Calculated properties

According to r²SCAN on HSE06 geometries, the V_O–H_i complex in zircon (ZrSiO4) (charge -2, spin 1/2, about C1 symmetry, nucleus: Si with 3 O at 1.70 to 1.72 Å, 2.75 Å from the atom with the most spin) (remark: the isotropic part lacks core polarization) has an isotropic ²⁹Si hyperfine coupling a of 56.8 MHz and an axial ²⁹Si hyperfine coupling b (A∥ = a + 2b) of -5.28 MHz.
At the r²SCAN+rVV10//rev-vdW-DF2 level, adsorbed CH3 on Al-terminated RuAl(100) carrying 5.6 pre-adsorbed Cl per nm² (slab area 1.07 × 10⁻¹⁴ cm² per cell) (remark: the same calculation in rev-vdW-DF2 missed its lab check on clean surfaces; the search may have missed a lower arrangement of the layer) shows an adsorption energy (negative if bound) of -1.93 eV and a change in adsorption energy from the clean surface (positive if weaker) of 0.19 eV.
According to r²SCAN+rVV10, a free-standing (110) film of 6 cation layers cut from tetragonal (P42/nmc) ZrO2 (indexed on a 3.6 × 3.6 × 5.2 Å cell, with 1 HCl taken up on each face per 26 Å² cell) (remark: not checked against measurements; it may have no barrier to the lower form; sensitive to the arrangement of H; only metastable) has a mean bond length of Cl bound to 2 cations (at the face with the lower vacuum level) of 2.73 Å, a mean Bader charge of Cl bound to 2 cations (at the face with the lower vacuum level) of -0.70 e, a mean bond length of O bound to 2 cations (at the face with the lower vacuum level) of 1.98 Å, a mean Bader charge of O bound to 2 cations (at the face with the lower vacuum level) of -1.20 e, a mean bond length of O bound to 4 cations (at the face with the lower vacuum level) of 2.22 Å and a mean Bader charge of O bound to 4 cations (at the face with the lower vacuum level) of -1.37 e.
According to r²SCAN+rVV10, Ba-doped polar orthorhombic Hf0.75Zr0.25O2 (Pca2₁) with Ba on 6.25% of cation sites and charge-compensating vacancies on 3.12% of O sites (cell and ions relaxed to zero stress, single Hf23Zr7Ba2O62 SQS cell, single-domain state, 1 along the long axis, 3 along P measured from the fluorite phase) (remark: not checked against measurements) has a piezoelectric constant e33 of -1.53 C/m², a piezoelectric constant e31 of -1.53 C/m², a piezoelectric constant e32 of -1.86 C/m², a piezoelectric constant e15 of -0.30 C/m² and a piezoelectric constant e24 of 0.48 C/m².
At the r2SCAN level, a B_i center in iridium dioxide (P42/mnm) (most favorable B site, 4-fold coordinated by O, μ_B = μ(α-rhombohedral B)) (remark: not checked against measurements) shows a solution energy (without zero-point energy) of -0.57 eV.
According to rev-vdW-DF2, RuO4 on pristine TiN(111) with an outermost Ti layer (intact molecule, surface coverage 1.08 nm^-2) (remark: the same calculation in r2SCAN+rVV10 missed its lab check; partly dissociated, with a bond stretched by over 18%; at best metastable, as a reacted form is lower in r2SCAN+rVV10) has an adsorption energy (negative if bound) of -11.64 eV.
At the r²SCAN+rVV10 level, (001)-oriented polar orthorhombic Hf0.5Zr0.5O2 (space group Pca2_1) between short-circuited (110)-oriented tungsten electrodes (8 cation planes thick, ordered alloy, bcc W strained to fit the film, abrupt single-domain model, polarization counted from cubic fluorite, with Ru in place of the metal of the electrode's first plane at its top interface, polarized toward the top interface, at the interface that the polarization points away from) (remark: not checked against measurements; an electrode reconstructed) shows an areal density of contacts from the film's O to the electrode's W of 18.9 per nm², a shortest length of contacts from the film's O to the electrode's W of 2.06 Å, a mean length of contacts from the film's O to the electrode's W of 2.18 Å, an areal density of contacts from the film's Zr to the electrode's W of 13.9 per nm², a shortest length of contacts from the film's Zr to the electrode's W of 2.94 Å and a mean length of contacts from the film's Zr to the electrode's W of 3.44 Å.
At the r2SCAN level, Ta on Ru's site in amorphous Ru72B28 (mean over sites) (remark: not checked against measurements; a learned potential made the glass; some hops differ from the host atom's; only 2 sites gave a value; sites were chosen for an easy hop of the host's atom) shows a binding energy to a neighbouring Ru vacancy (positive if they attract) of 0.22 eV.
According to HSE06 ΔSCF on r²SCAN geometries, the O atom (of those within 4 Å) whose 1s level changes most at an O vacancy (charge +2) in amorphous InGaZnO4 of low density (5.24 g/cm³) (remark: not checked against measurements; a learned potential made the glass; without the cell's charged background, about 0.2 eV higher per unit of positive charge; some sites aren't minima in HSE06; most sites include a lasting rearrangement of the glass) has a core-level O 1s binding-energy shift (relative to its element's mean in the defect-free film, mean over 35 sites) of 0.38 eV, a core-level O 1s binding-energy shift (relative to its element's mean in the defect-free film, lowest of 35 sites) of -1.07 eV, a core-level O 1s binding-energy shift (relative to its element's mean in the defect-free film, highest of 35 sites) of 1.38 eV and a core-level O 1s binding-energy shift (relative to its element's mean in the defect-free film, mean over the 3 sites where it's bonded to 2 In and 1 Ga) of 0.78 eV.
According to PBE0-D3(BJ)/SMD//B3LYP-D4, Si–O bond rupture on acid hydrolysis of Si(OH)3-OH with H3O⁺ in aqueous medium (4 extra explicit H2O, [etchant] = 1 M, associative pathway) (remark: this method missed its lab check; in ωB97M-V/SMD it lies below a neighboring minimum, so is no barrier from that side; probably too high, as the hydronium must stay beside the bond) has a Gibbs energy of the first transition state relative to the separated reactants (Si-O forms and H transfer, 25 °C) of 61.7 kJ/mol.
According to r²SCAN+rVV10 with HSE06 band edges, a Rh_Zn center in cubic zinc telluride (remark: spin-orbit coupling matters here, and is left out; less sure for a partly filled d or f shell; a charge may not be stable) has a transition level above valence band (-1/-2) of 2.24 eV and a transition level below conduction band (-1/-2) of 0.09 eV.
At the rev-vdW-DF2 level, the reaction Ir(CF3C(O)CC(CF3)O)(CO)2* → Ir(CO)2* + CF3C(O)CC(CF3)O* on Ir(100) shows a Ir-C distance in the transition state (breaking bond) of 2.75 Å, a magnitude of the transition state's imaginary frequency (rigid slab) of 110 cm-1, a net Bader charge on the adsorbate in the transition state of -0.93 e and a zero-point correction to the forward barrier of -0.02 eV.
According to r2SCAN, an O atom (bonded to 2 In and 2 Ga; to 1 In and 2 Ga without the defect; 2.95 Å from the defect) at an O vacancy holding one H (charge -1; as H on metal; the missing O was bonded to 3 In; nearest metals In at 1.8 Å, In at 2.3 Å, In at 2.5 Å, Zn at 2.9 Å and Ga at 3.0 Å) in non-crystalline In–Ga–Zn oxide with [In]:[Ga]:[Zn] = 2:3:1 (remark: such values missed their lab check; a learned potential made the glass; metals trap two of the electrons, and in HSE06 such forms are almost never as stable as charge +1) has a quadrupole coupling C_Q of ¹⁷O of -3.36 MHz and a field-gradient asymmetry η of 0.70.
According to r²SCAN+rVV10, a single Cu adatom on Al(111) under 3% of biaxial tension has an energy change on exchange with a surface atom of -0.478 eV.
At the LDA level, Ho-doped polar orthorhombic ZrO2 (Pca2₁) with Ho on 6.25% of cation sites and charge-compensating vacancies on 1.56% of O sites (σ = 0, Zr30Ho2O63 SQS (one configuration), homogeneous P reversal through Pbcm, O anions traversing the metal planes) (remark: the same calculation in r2SCAN+rVV10 missed its lab check; real films switch at far lower fields) shows an intrinsic coercive field from the path's steepest slope (forward) of 16.1 MV/cm and an intrinsic coercive field from the path's steepest slope (backward) of 14.7 MV/cm.
According to r2SCAN, an O atom (bonded to 2 Ga and 2 Zn at 1.84 to 2.28 Å) in amorphous Ga-Zn-O with Ga:Zn = 1:1 (quenched sample no. 3, free of defects) (remark: such values missed their lab check; a learned potential made the glass) has a quadrupole coupling C_Q of ¹⁷O of -2.46 MHz and a field-gradient asymmetry η of 0.71.
At the PW6B95-D3(BJ)//ωB97X-D3(BJ) level, the reactant complex of the gas-phase oxidative addition Ru(CH3)Cp(CO) + H2O → RuH(CH3)Cp(OH)(CO) (singlet) (remark: not checked against measurements) shows an enthalpy at 298 K relative to the separated reactants of -58.4 kJ/mol.
At the ωB97X-D3(BJ) level, gaseous Ta(CH3O)(NH2)4 shows a dipole moment of 0.59 D.
According to r²SCAN+rVV10 with HSE06 band edges, interstitial Mn in GeAsSe (Pnna) (remark: a lower state may be missing; a charge may not be stable; such peaks were too low in GaN) has an emission peak if radiative (hole capture at charge +1) of 0.67 eV.
At the HISS level, the V_O–V_O complex in monoclinic hafnium dioxide (first O site 4-coordinate by Hf, mean 2.20 Å, second O site 3-coordinate by Hf, mean 2.08 Å, spin-only moments 0 μB (charge +2) and 1 μB (charge +1), charge +2 in a higher-lying local minimum) (remark: the pair isn't bound at some charges; the host also self-traps holes; such values missed their lab check) shows an emission width at 0 K (hole capture at charge +1) of 0.46 eV.
At the PBEsol level, non-polar orthorhombic (Pbcn) Hf0.5Zr0.5O2 with N on 3.12% of the anion sites and F on 3.12% of the anion sites (stress-free, one quasi-random Hf16Zr16O60N2F2 cell) (remark: not checked against measurements) shows a shortest edge of the pseudocubic cell of 4.971 Å, a middle edge of the pseudocubic cell of 5.195 Å and a longest edge of the pseudocubic cell of 5.662 Å.
According to r²SCAN + T-matrix and Boltzmann transport, a Pb_In center in zinc-blende indium(III) arsenide (BTE-RTA, T = 300 K, q = +1, n_def = 1e20 cm⁻³, carrier-phonon scattering not included) (remark: this method missed its lab check on dopants that give free carriers; the defect's scattering is probably a little low; the host's gap nearly or wholly closes in this functional) has a phonon frequency (below which 50% of the heat is carried) of 0.97 THz and a phonon mean free path (below which 50% of the heat is carried) of 350 nm.
At the DD-r²SCAN level, a B_Si center in hafnium orthosilicate (I41/amd) (N↑ − N↓ equivalent to 1 μB at q = 0 and 0 μB at q = -1) (remark: such values missed their lab check) shows a vertical emission energy if radiative (electron capture at charge 0) of 4.51 eV, a vertical photoionization energy (electron release from charge -1) of 7.91 eV, a vertical emission energy if radiative (hole capture at charge -1) of 0.68 eV and a vertical photoionization energy (hole release from charge 0) of 4.07 eV.
According to r2SCAN, I_i migration in nickel monoaluminide (Pm-3m) (at the energy minimum I displaces one Al atom and sits on its lattice site) (remark: not checked against measurements; the lowest interstitial has a host atom off its site, which may take a high barrier to reach; the small cell strains the interstitial, raising its energy; the small cell strains the saddle, raising its energy; reaching this path from the most stable site may cost more) has a migration barrier for diffusion in three dimensions (without zero-point energy) of 0.69 eV and a migration barrier for diffusion in three dimensions (with zero-point energy) of 0.68 eV.
According to HSE06 (partly with r²SCAN force constants) + T-matrix, an Au_Si center in diamond cubic elemental silicon (Fd-3m) (net charge -1 e) (remark: not checked against measurements; rough, as its electronic state depends on the k-points; the force constants are rough) has a lowest resonant phonon-scattering frequency (sharp or broad, from the scattering phase shifts) of 1.8 THz.
At the r²SCAN+rVV10 level, the Ni(001)/Hf0.5Zr0.5O2(100)/Ni(001) heterostructure in short circuit with Hf0.5Zr0.5O2 in the P42/nmc phase (8 cation planes thick, ordered alloy, clamped to the polar phase's lattice, pseudocubic indices, fourfold axis in the plane along the polar phase's long axis, fcc Ni strained to fit the film, abrupt single-domain model) (remark: not checked against measurements) shows an out-of-plane zero-field polarization of the structure in the film's middle (counted from cubic fluorite) of 0.1 μC/cm², an electric displacement field in the film's middle of 0.0 μC/cm² and an out-of-plane strain in the film's middle (relative to the bulk at the same in-plane lattice) of 0.1 %.
According to a mean-field microkinetic model on RPBE//rev-vdW-DF2 (worse than guessing on published processes), AB-type thermal ALD of CoSi2 (A = Co(acac)3, B = Si3H8) on the Co,Si-terminated CoSi2(110) surface (doses: 10 Pa for 2 s then 100 Pa for 10 s, with 5 s purges, acac: acetylacetonate) (remark: this model missed its lab check; the model has no sink for the precursor's carbon, so any that stays limits growth; no growth of CoSi2; that may be false, as this functional puts deposition too far uphill) has a net Co growth per cycle (200 °C) of 0.00 atoms/nm², a net Si growth per cycle (200 °C) of 0.00 atoms/nm², a net Co growth per cycle (300 °C) of 0.00 atoms/nm², a net Si growth per cycle (300 °C) of 0.00 atoms/nm², a net Co growth per cycle (400 °C) of 0.00 atoms/nm² and a net Si growth per cycle (400 °C) of 0.00 atoms/nm².
According to r2SCAN, a Zn atom (bonded to 4 O; 2.86 Å from the defect) at an O vacancy holding two H (charge +2; as one H on metal and a hydroxyl; the missing O was bonded to 1 Ga and 3 Zn; nearest metals Zn at 1.8 Å, Zn at 1.9 Å, Ga at 2.2 Å, Zn at 2.9 Å and Ga at 3.3 Å) in non-crystalline In–Ga–Zn oxide with [In]:[Ga]:[Zn] = 1:3:2 (remark: not checked against measurements; a learned potential made the glass; without the cell's charged background, about 0.2 eV higher per unit of positive charge; with the core hole its sign may differ) has an initial-state Zn 1s binding-energy shift (relative to its element's mean in the defect-free film) of -0.06 eV and an initial-state Zn 1s binding-energy shift (relative to the same atom without the defect) of 0.04 eV.
At the r²SCAN+rVV10 on rescaled r²SCAN geometries level, B_i migration in zirconium monocarbide (Fm-3m) (remark: not checked against measurements) shows a migration barrier for diffusion in three dimensions (without zero-point energy) of 0.41 eV and a migration barrier for diffusion in three dimensions (with zero-point energy from r2SCAN) of 0.41 eV.
At the harmonic transition-state theory on RPBE//rev-vdW-DF2 level, the reaction Cu(hfac)(cod)* → Cu(CF3C(O)CC(CF3)O)(cod)* + H* on Al-terminated θ-CuAl2(001) precovered with 1.6 CH3CH(CH2)CH3 per nm² (1.83 nm² cell, cod: 1,5-cyclooctadiene, hfac: hexafluoroacetylacetonate) (remark: the surface itself rearranges; an adsorbed state may be short-lived; it may split as it lands; the layer has a lower arrangement that the search missed; the layer rearranges into a lower form than its reference; may be too fast, as any rise to the separated fragments isn't counted) shows a log10 of the forward rate constant in s⁻¹ (200 °C) of -5.8, a log10 of the forward rate constant in s⁻¹ (300 °C) of -2.4 and a log10 of the forward rate constant in s⁻¹ (400 °C) of 0.0.
At the r²SCAN+rVV10 level, the reaction Mg* + 2 Hdmae(g) → Mg vacancy holding 2 H + Mg(dmae)2(g) (dmae = 2-dimethylaminoethoxide) at a top Mg atom (originally bonded to 5 O) on bare MgO(100) (1.41 nm² cell) (remark: this method missed its lab check on which materials etch) shows an overall reaction energy per atom removed of 1.31 eV.
According to HSE06 on r²SCAN+rVV10 geometries, Ba-doped polar orthorhombic Hf0.5Zr0.5O2 (Pca2₁) with Ba on 3.12% of cation sites and charge-compensating vacancies on 1.56% of O sites ((111) film, εxx = εyy = -1%, single SQS cell (Zr16Hf15BaO63), lowest unconstrained switching pathway found, 32 f.u. switched) (remark: not checked against measurements) has a switching barrier of 37.7 meV per formula unit.